| Crystal | System | Functional | Remark | U_eff = E(q+1) + E(q−1) − 2E(q) at q = 0 [eV] | U_eff = E(q+1) + E(q−1) − 2E(q) at q = -1 [eV] |
|---|---|---|---|---|---|
| interstitial-type O defect near the boundary of non-crystalline HfO2 on non-crystalline InGa3Zn2O8 | depth 1.1 Å in amorphous InGa3Zn2O8 measured from interface 1, bonds to 1 Hf and 1 O in the +2 charge state and to 1 Ga, 1 Hf and 1 In in the -2 state | HSE06 hybrid DFT | one site in one model; includes a wider rearrangement of the stack; not converged with the cell's size; this method missed its lab check | 0.90 | -1.15 |